{"formula": "YZr2Ni2", "sg": "I4/mmm", "case": "on the lattice of YTa2Ni2", "xc": "MACE-MPA-0 (machine-learned potential)", "lowest zone-center optical phonon frequency (negative if imaginary) [cm^-1]": 66.54}